Calculated properties

bcc Au(111) surface, 12.4 Å film; EAM (force field); surface energy: 1.56 J/m² [lab value: Au (Fm-3m): mean surface energy = 1.41 J/m² (near melting point)]
NbWSi4(100) surface (space group Cmmm), 4.6 Å film; DFT-r2SCAN; surface energy: 2.11 J/m²
Si2CGe(100) surface (space group Pmn21), 8.5 Å film; DFT-PBEsol; surface energy: 1.19 J/m²
alpha-Al2O3(0001) surface (space group R-3c), 4.3 Å film; r2SCAN+D4 (remark: doubtful: it includes the strain energy of another functional's geometry); surface energy: 2.19 J/m² [lab value: Al2O3 (R-3c): mean surface energy = 1 J/m² (from equilibrium with liquid nickel, sessile drop)]
FeCo5(11-20) surface (space group P-6m2), 3.7 Å film; MACE-MPA-0 (machine-learned potential); surface energy: 2.53 J/m²
chalcopyrite ZnGeP2(110) surface, 5.8 Å film; PBE+D3(BJ) (remark: doubtful: it includes the strain energy of another functional's geometry); surface energy: 1.02 J/m²
rocksalt SrS(001) surface, 11.8 Å film; DFT-r2SCAN (remark: doubtful: it includes the strain energy of another functional's geometry); surface energy: 0.43 J/m²
TaGeSi(0001) surface (space group P3212), 11.1 Å film; DFT-r2SCAN (remark: doubtful: it includes the strain energy of another functional's geometry); surface energy: 2.16 J/m²